Simulation summary

PET-OMat-S (machine-learned potential) gives TiTaMo4 (Amm2) a formation enthalpy of -0.11 eV per atom.

PBE+U gives LiCr3O2F6 (P2_1/c) a formation enthalpy of -2.88 eV per atom.

PBEsol predicts that YScAl2O6 (P-3m1) has a formation enthalpy of -3.35 eV per atom.

LDA gives Sn2CO6 (C2) a formation enthalpy of -1.43 eV per atom.

MACE-MPA-0 (machine-learned potential) predicts that Ge3Si5C4 (Pm) (remark: doubtful: it relaxed to a cell whose proportions differ from the given one's by over 8%) has a formation enthalpy of 0.45 eV per atom.

PBEsol predicts that Au2Ag2In (P3m1) has a formation enthalpy of 0.01 eV per atom.

LAK gives Ti8Si5Ge3 (Pm) (remark: doubtful: it includes the strain energy of another functional's geometry) a formation enthalpy of -0.48 eV per atom.

PBEsol gives LuTlTe2 (I4/mcm) a formation enthalpy of -0.75 eV per atom.

As measured, TiC (Fm-3m) has a formation enthalpy of -183.8 kJ/mol (face-centred cubic, 298 K). PBEsol predicts that rock salt titanium carbide (Fm-3m) has a formation enthalpy of -0.92 eV per atom.

PBE predicts that Tb4CrGa6Sn6 (Im-3m) has a formation enthalpy of -0.41 eV per atom.

LDA predicts that SnZrSe4 (P-3m1) has a formation enthalpy of -0.85 eV per atom.

TPSS predicts that Zn4S2SeTe (Pmm2) has a formation enthalpy of -0.62 eV per atom.